First-principles data

Task: estimate the DFT-HSE06 result for a Fe-on-Ge substitution in Hf3Ge2 [P4/mbm, no. 127] (1 in every 12 substituted).
Answer: energy of substitution 3.48 eV

Q: What does r²SCAN+rVV10 give for Mg substituting for Ti (site 1 of 3) in Ti4CoCu3 [P4mm] (1 in 16)?
A: The energy of substitution is 0.70 eV.

Task: estimate the DFT-HSE06 result for a Ga-on-Al substitution in Ti3Mo3PtAl [R3, no. 146] (1 in every 4 substituted).
Answer: energy of substitution -0.06 eV

Task: estimate the MS-B86bl result for a S-on-P substitution in YCo2SiP [I4mm, no. 107] (1 in every 5 substituted) (remark: doubtful: it includes the strain energy of another functional's geometry).
Answer: energy of substitution 0.74 eV